Simulation summary

Cd3Se2Br2 (#115) by r2SCAN+D4 -> heat of formation -0.85 eV atom⁻¹
AgTe3 (#229) by r2SCAN -> heat of formation -0.01 eV atom⁻¹
RbHgGeF7 (#63) by r2SCAN -> heat of formation -2.40 eV atom⁻¹
high-temperature tetragonal lanthanum cuprate by r2SCAN+rVV10 -> heat of formation -2.91 eV atom⁻¹